First-principles data

Within r²SCAN, interstitial H in amorphous In-W-Zn-O with an In:W:Zn atomic ratio of 3:1:2 (155-atom sample no. 5, Fermi level at the conduction band minimum, against ½H2) (remark: a learned potential made the glass; not checked against measurements; includes a lasting rearrangement of the glass) is found to have a most-stable-site formation energy (charge -1, OH plus two adjacent trapped electrons) of -1.09 eV.